Calculated properties

formula; symmetry; case; functional; remark; highest Γ-point phonon frequency [cm-1]
In2AlP2As; I-4m2; at 3 GPa; PBEsol; without LO-TO splitting; 422
In2Sc3N5; C2/m; on the lattice of Y2Sc3N5; HSE06; without LO-TO splitting; 561
Sn3GeO8; No. 47; -; PBEsol; without LO-TO splitting; 792
ZnCu3O4; Pmm2; -; rVV10; "doubtful; without LO-TO splitting"; 527
LaBiAl2O6; Imm2; +3% uniaxial strain along [100]; HSE06; without LO-TO splitting; 761
ZrTiTe4; No. 10; -; r²SCAN+D3(BJ); without LO-TO splitting; 252
BaSnSSe; Pmm2; -; PET-OMat-S (machine-learned potential); without LO-TO splitting; 200
Ga2AlP3; No. 156; -; GFN1-xTB (tight binding); without LO-TO splitting; 398
CaCu; Cmcm; on the lattice of CaAu; LDA; without LO-TO splitting; 195
W3Mo5; P4/mmm; on the lattice of W3Cr5; MACE-MPA-0 (machine-learned potential); without LO-TO splitting; 341
RbLaIn2Cl6; No. 146; (10-10) biaxial strain, ε = +1.6%; r2SCAN; without LO-TO splitting; 243
La3P2Se; No. 71; -; PBEsol; without LO-TO splitting; 255